Computed values

[HSE06 on r²SCAN geometries] InGaZnO4 in the amorphous phase, O atom (bonded to 2 In, 1 Ga and 1 Zn; 3.70 Å from the defect) at interstitial H (charge -1; as H on metal; nearest metals Ga at 1.6 Å, Zn at 2.0 Å, Ga at 2.8 Å, In at 3.0 Å and Ga at 3.3 Å) (remark: such values missed their lab check; a learned potential made the glass; usually not the lowest form at this charge; includes a lasting rearrangement of the glass): electric quadrupole coupling constant C_Q of the O-17 nucleus = 2.41 MHz